Ca2FeAl2Si3O13 in P21/m; r2SCAN+U; ΔH_f -3.02 eV/atom
BiHfTe in R-3m; r2SCAN+rVV10; ΔH_f -0.48 eV/atom
Na3IrCl7 in Cm; r2SCAN+rVV10; ΔH_f -1.41 eV/atom
Rb3Sc2PaTe6 in C2/m; r2SCAN+rVV10; ΔH_f -1.35 eV/atom
La2Rh4Ge3As in P-4m2; DFT (r2SCAN); ΔH_f -0.98 eV/atom
Y5Pt2Ge5 in C2/m; DFT (r2SCAN); ΔH_f -1.01 eV/atom
WCrNiIr in Pmmm; DFT (r2SCAN); ΔH_f -0.08 eV/atom
ScTiNiSi2 in C2/m; DFT (r2SCAN); ΔH_f -0.84 eV/atom
NiPdNpO6 in P-31c; r2SCAN+U; ΔH_f -1.79 eV/atom
Zr4CoNi in I422; DFT (r2SCAN); ΔH_f -0.23 eV/atom
Ni2RhPt6 in C2/m; DFT (r2SCAN); ΔH_f -0.08 eV/atom
MgRu2Zn in P4mm; DFT (r2SCAN); ΔH_f -0.05 eV/atom
ScTi4Fe5 in P4/mmm; DFT (r2SCAN); ΔH_f -0.15 eV/atom
BaRh2Ge4S6 in Pbca; DFT (r2SCAN); ΔH_f -0.88 eV/atom
Tl2Ra2Ca2Cu3O10 in Imm2; r2SCAN+U; ΔH_f -1.78 eV/atom
MgFeCoP2 in I-4m2; DFT (r2SCAN); ΔH_f -0.52 eV/atom
LiScCl4 in P2/m; r2SCAN+rVV10; ΔH_f -2.37 eV/atom
FePd2Cu2 in C2/m; DFT (r2SCAN); ΔH_f -0.09 eV/atom
Sc3Fe4Ge4 in Immm; DFT (r2SCAN); ΔH_f -0.49 eV/atom
KTl2Rh3F12 in R-3m; DFT (r2SCAN); ΔH_f -2.02 eV/atom
Ba4La4Cu4O9(BO3)3 in Pmm2; r2SCAN+U; ΔH_f -2.71 eV/atom
Ca2EuTaO6 in Pc; DFT (r2SCAN); ΔH_f -3.28 eV/atom
CaMg2Zn6 in P6/mmm; DFT (r2SCAN); ΔH_f -0.13 eV/atom
Rb2Ta3MoO12 in R-3m; DFT (r2SCAN); ΔH_f -2.63 eV/atom
Y2CoNiC in P4/mmm; DFT (r2SCAN); ΔH_f -0.29 eV/atom
Sr2RhAg in P4/mmm; DFT (r2SCAN); ΔH_f -0.18 eV/atom
Zr6GeAs3P2 in C2/m; DFT (r2SCAN); ΔH_f -1.30 eV/atom
BaIrSn3 in I4mm; DFT (r2SCAN); ΔH_f -0.58 eV/atom
KGa2VO6 in C2/c; DFT (r2SCAN); ΔH_f -2.25 eV/atom
La2Ni4GeAs3 in P-4m2; DFT (r2SCAN); ΔH_f -0.89 eV/atom
NaCa2SbBr8 in P2/m; r2SCAN+rVV10; ΔH_f -1.64 eV/atom
La2Y2In in R-3m; DFT (r2SCAN); ΔH_f -0.22 eV/atom